Calculated properties

HSE06 predicts that monoclinic As<sub>2</sub>SeS<sub>2</sub> [P2<sub>1</sub>, #4] has a theoretical least direct gap of 2.28 eV. r2SCAN, of the electrons alone, at long wavelengths predicts that rhombohedral Rb<sub>2</sub>BiSbTe<sub>4</sub> [R-3m, #166] has a birefringence of 1.239 and a refractive index of 3.268. PBEsol predicts that cubic LuCuZnIn [F-43m, #216] has a resistivity at 300 K of 10 μΩ cm. r2SCAN predicts that NaCaVO4 [Cmcm] has an electronic permittivity of 3.15, a lowest optical vibration at Γ of 60 cm⁻¹, a highest vibration at Γ, with the longitudinal shift of 960 cm⁻¹, a lowest polar vibration of 60 cm⁻¹ and a static birefringence of 2.29. r2SCAN gives rhombohedral RbTa(PO<sub>4</sub>)<sub>2</sub> [R-3, #148] a theoretical least direct gap of 4.35 eV. isotropic Eliashberg theory in PBEsol gives tetragonal ThHfSn [P4/nmm, #129] a superconducting temperature by isotropic Eliashberg theory of 0.0 K. r2SCAN predicts that R-Nb<sub>2</sub>O<sub>5</sub> [C2/m, #12] has a theoretical Kane energy of the transition across the least direct gap of 0.03 eV. r2SCAN, harmonic gives trigonal LuAl<sub>2</sub>Si<sub>2</sub> [P-3m1, #164] a lowest optical phonon at Γ (negative if imaginary) by r2SCAN of 151 cm⁻¹, a highest phonon at Γ without the LO shift by r2SCAN of 390 cm⁻¹, a lowest phonon among the waves that double the cell (negative if imaginary) by r2SCAN of 63 cm⁻¹, a most imaginary phonon (negative, or 0 if there is none) by r2SCAN of 0 cm⁻¹, a top of the phonon spectrum by r2SCAN of 391 cm⁻¹ and a mean phonon frequency by r2SCAN of 239 cm⁻¹.